DFT results

- Sn$_{2}$Re$_{2}$Se$_{5}$Te$_{3}$ [P3m1, no. 156], at p = 4 GPa: rev-vdW-DF2 (remark: doubtful: the average over energy may be far from the value at the Fermi level itself, and can even change the other way) density of electronic states g(E) within roughly 0.4 eV on either side of the Fermi level 0.616 states/eV per atom
- GaAl5B2N8 [P3m1]: GGA-PBEsol theoretical energy band gap 3.41 eV